DFT results

- luzonite Ga3AlAs4, F atom occupying an As lattice site (FAs), ordered alloy: r²SCAN with HSE06 band edges ZPL position for hole capture by a center of charge +1 0.88 eV, Franck–Condon shift for hole capture at charge +1 0.68 eV, mean energy of the phonons coupled to hole capture by a centre of charge +1 16 meV, lower bound on the HR factor for hole capture at charge +1 41.1, classical energy barrier for hole capture by multiphonon emission at charge +1 0.02 eV
- Si2CN4 in Aea2, Ni on Si's site: r²SCAN with HSE06 band edges (remark: this method missed its lab check on levels) ZPL position for hole capture by a center of charge -2 2.98 eV, Franck–Condon shift for hole capture at charge -2 0.63 eV, mean energy of the phonons coupled to hole capture by a centre of charge -2 98 meV, classical energy barrier for hole capture by multiphonon emission at charge -2 2.20 eV, emission bandwidth at 300 K for hole capture by a center of charge -2 0.60 eV
- InAlP2 in P-4m2, Ti on In's site: DD-RSH-CAM (remark: this method missed its lab check on levels) ZPL position for hole capture by a center of charge -1 1.82 eV, Franck–Condon shift for hole capture at charge -1 0.16 eV, mean energy of the phonons coupled to hole capture by a centre of charge -1 40 meV, lower bound on the HR factor for hole capture at charge -1 4.0, classical energy barrier for hole capture by multiphonon emission at charge -1 4.23 eV, photoluminescence peak energy for radiative recombination of a valence-band hole with the defect in charge state -1 1.65 eV
- orthorhombic perovskite lead zirconate in Pbam, Fe atom occupying a Pb lattice site (FePb), Wyckoff site 4g, coordinated by 4 O atoms, average bond length 2.50 Å: HSE06 hybrid DFT (remark: this method missed its lab check on levels) E_ZPL (electron capture, initial charge +1) 2.32 eV, reorganization energy for electron capture by the q = +1 defect 1.59 eV, average vibrational quantum for electron capture by a centre of charge +1 69 meV, Huang–Rhys factor (lower bound) for electron capture in the +1 charge state 23.0, classical barrier for nonradiative electron capture in the +1 charge state 0.08 eV
- zirconium silicate in I41/amd, interstitial Ta atom (Ta_i): r²SCAN with HSE06 band edges (remark: a lower state may be missing; an unsure finite-size correction) E_ZPL (electron capture, initial charge +4) 3.62 eV, reorganization energy for electron capture by the q = +4 defect 0.84 eV, average vibrational quantum for electron capture by a centre of charge +4 84 meV, Huang–Rhys factor (lower bound) for electron capture in the +4 charge state 10.0, classical barrier for nonradiative electron capture in the +4 charge state 2.32 eV, 300 K emission peak width (FWHM) for capture of a CBM electron by the +4 charge state 0.65 eV
- MgAl2O4 spinel in Fd-3m, Nb on Al's site: HSE06 hybrid DFT E_ZPL (electron capture, initial charge +2) 3.90 eV, reorganization energy for electron capture by the q = +2 defect 1.23 eV, average vibrational quantum for electron capture by a centre of charge +2 90 meV, Huang–Rhys factor (lower bound) for electron capture in the +2 charge state 13.7, classical barrier for nonradiative electron capture in the +2 charge state 1.46 eV, peak photon energy emitted if electron capture by the +2 charge state is radiative 2.68 eV
- orthorhombic tantalum(V) nitride, Cd atom occupying a Ta lattice site (CdTa), 8f position, CN = 6 (N), average neighbour distance 2.09 Å: DD-RSH-CAM ZPL position for hole capture by a center of charge 0 1.25 eV, Franck–Condon shift for hole capture at charge 0 0.87 eV, mean energy of the phonons coupled to hole capture by a centre of charge 0 97 meV, classical energy barrier for hole capture by multiphonon emission at charge 0 0.04 eV
- ferroelectric lithium niobate in R3c, Cd atom occupying a Nb lattice site (CdNb): DD-RSH-CAM (remark: a charge may not be stable) E_ZPL (electron capture, initial charge -2) 3.71 eV, reorganization energy for electron capture by the q = -2 defect 1.81 eV, average vibrational quantum for electron capture by a centre of charge -2 56 meV, Huang–Rhys factor (lower bound) for electron capture in the -2 charge state 32.2, classical barrier for nonradiative electron capture in the -2 charge state 0.50 eV, peak photon energy emitted if electron capture by the -2 charge state is radiative 1.90 eV
- rhombohedral lanthanum aluminate in R-3c, interstitial Zn atom (Zn_i): HSE06 hybrid DFT (remark: a lower state may be missing; this method missed its lab check on levels) ZPL position for hole capture by a center of charge +1 4.31 eV, Franck–Condon shift for hole capture at charge +1 0.92 eV, mean energy of the phonons coupled to hole capture by a centre of charge +1 56 meV, lower bound on the HR factor for hole capture at charge +1 16.2, classical energy barrier for hole capture by multiphonon emission at charge +1 3.16 eV, photoluminescence peak energy for radiative recombination of a valence-band hole with the defect in charge state +1 3.40 eV
- trigonal yttrium oxyfluoride, Ag atom occupying an Y lattice site (AgY): HSE06 hybrid DFT E_ZPL (electron capture, initial charge -1) 4.13 eV, reorganization energy for electron capture by the q = -1 defect 1.33 eV, average vibrational quantum for electron capture by a centre of charge -1 58 meV, Huang–Rhys factor (lower bound) for electron capture in the -1 charge state 23.0, classical barrier for nonradiative electron capture in the -1 charge state 1.47 eV, peak photon energy emitted if electron capture by the -1 charge state is radiative 2.80 eV
- In3AlAs4 in P-43m, Bi atom occupying an In lattice site (BiIn), ordered alloy: r²SCAN+rVV10 with HSE06 band edges ZPL position for hole capture by a center of charge 0 0.68 eV, Franck–Condon shift for hole capture at charge 0 0.09 eV, emission bandwidth at 300 K for hole capture by a center of charge 0 0.16 eV
- cubic Sc2O3 in Ia-3, Pd on Sc's site, on the 8a site with 6 O neighbours at a mean 2.12 Å: DD-RSH-CAM (remark: a charge may not be stable) E_ZPL (electron capture, initial charge 0) 4.18 eV, reorganization energy for electron capture by the q = 0 defect 1.65 eV, average vibrational quantum for electron capture by a centre of charge 0 72 meV, Huang–Rhys factor (lower bound) for electron capture in the 0 charge state 22.7, classical barrier for nonradiative electron capture in the 0 charge state 0.98 eV, peak photon energy emitted if electron capture by the 0 charge state is radiative 2.54 eV